Calculated properties

bare Ru(0001), reaction EtSH → SEt* + H* (by S-H scission; EtSH = ethanethiol), 1.01 nm² cell, gas at 10 Pa by transition-state theory on optB88-vdW//r2SCAN+rVV10 (remark: r2SCAN+rVV10 missed its lab check on sticking probabilities; with estimated vibrations) → log10 of the net rate per site in s⁻¹, ignoring competing reactions (150 °C) 4.5, log10 of the net rate per site in s⁻¹, ignoring competing reactions (250 °C) 4.5, log10 of the net rate per site in s⁻¹, ignoring competing reactions (350 °C) 4.4, log10 of the net rate per site in s⁻¹, ignoring competing reactions (450 °C) 4.4